1. trigonal In5GaPAs5 in P3m1, under biaxial strain of +1.5% in the (0001) plane: DFT (PBEsol) strain energy Es 4.282 meV per atom, mean biaxial stress (tension positive) 1.653 GPa
2. monoclinic Si2CGe in Cm, under biaxial strain of +2.4% in the (010) plane, other dimensions fixed: DFT (PBEsol) (remark: doubtful) strain energy Es 15.10 meV per atom